According to r2SCAN+rVV10, the (100) surface of Y3Ni2Si2 in Immm (4.0 Å film) has an E_surf of 1.7 J m-2.

According to TM, the (100) surface of Mg3Ge2 in P43212 (10.6 Å film) (remark: doubtful: it includes the strain energy of another functional's geometry) has an E_surf of 0.8 J m-2.

At the DFT-r2SCAN level, the (100) surface of Ag5Al3 in C2/m (9.2 Å film) shows an E_surf of 0.9 J m-2.

At the DFT-PBEsol level, hexagonal Fe6SiGe2(10-10) surface in No. 189 (16.7-Å-thick slab) shows an E_surf of 2.1 J m-2.

According to DFT-PBEsol, tetragonal ScZrSi(100) surface in No. 129 (12.0-Å-thick slab) has an E_surf of 1.7 J m-2.

At the DFT-PBEsol level, cubic palladium silicide(110) surface in No. 225 (12.0-Å-thick slab) shows an E_surf of 1.3 J m-2.

According to EAM (force field), tetragonal TiFe2Co5(100) surface in No. 139 (9.6-Å-thick slab) has an E_surf of 1.9 J m-2.

At the r2SCAN+D3(BJ)-ATM level, orthorhombic NbSiC2(100) surface in No. 31 (7.9-Å-thick slab) shows an E_surf of 2.1 J m-2.

According to MS0, tetragonal RhSn4(100) surface in No. 125 (12.6-Å-thick slab) (remark: doubtful: it includes the strain energy of another functional's geometry) has an E_surf of 1.1 J m-2.

According to r2SCAN+D3(BJ)-ATM, the (100) surface of Sr2Pt2Pd2P3 in I-4m2 (4.2 Å film) (remark: doubtful: it includes the strain energy of another functional's geometry) has an E_surf of 1.4 J m-2.

At the r2SCAN+SOC level, monoclinic AuAlS2(001) surface in No. 15 (14.6-Å-thick slab) shows an E_surf of 0.4 J m-2.

According to DFT-PBEsol, orthorhombic LiSrAs(010) surface in No. 62 (11.2-Å-thick slab) has an E_surf of 0.8 J m-2.

At the r2SCAN+D4 level, rhombohedral MgS2(11-20) surface in No. 166 (9.8-Å-thick slab) (remark: doubtful: it includes the strain energy of another functional's geometry) shows an E_surf of 0.8 J m-2.

According to r2SCAN+D3(BJ)-ATM, monoclinic CuBiO3(001) surface in No. 14 (4.2-Å-thick slab) has an E_surf of 0.5 J m-2.

According to WC, tetragonal CsAgCl2(100) surface (5.0-Å-thick slab) (remark: doubtful: it includes the strain energy of another functional's geometry) has an E_surf of 0.2 J m-2.

According to DFT-r2SCAN, tetragonal LaPtAuSi2(100) surface in No. 129 (8.6-Å-thick slab) has an E_surf of 1.4 J m-2.